DFT results

InHf4MgC2 [P-6m2, no. 187] | SevenNet-0 (machine-learned potential) | volume 18.3 Å³/atom
ReSnS2Se2 [P-6m2, no. 187] | DFT-LDA | volume 20.4 Å³/atom
Ti3PtN [Pmmm] | r²SCAN | volume 13.5 Å³/atom
AgYNa2I5Br [P1, no. 1] | GGA-PBEsol | volume 36.6 Å³/atom